Computed values

Q: What does PBEsol give for the (001) facet of Pd2Cu2Sn [C2/m, monoclinic] (13.6 Å film)?
A: The surface energy σ is 1.7 J/m^2.

Q: What does HISS give for a K atom occupying a Ba lattice site (12-fold site) in Ba2Ta2O7 [Cmcm, orthorhombic] (1 in 8)?
A: The calculated widest band gap in the vicinity of the Fermi level is 4.905 eV, the calculated HOMO-LUMO energy gap ΔE_HL is 0.000 eV, the net spin magnetisation per cell is 1 μB and the largest local magnetic moment (spin contribution) is 0.092 μB.

Q: What does HSE06 give for the (110) facet of caesium hexachlororuthenate(IV) (Cs2RuCl6) [Fm-3m, cubic] (10.7 Å film)?
A: The net magnetic moment μ is 0.2 μB/atom.

Q: What does EV93 give for a Sb atom occupying an Ir lattice site in IrAl3 [P6_3/mmc, hexagonal] (25% Sb)?
A: The average DOS within approximately ±0.4 eV of the Fermi level is 0.263 states/eV per atom.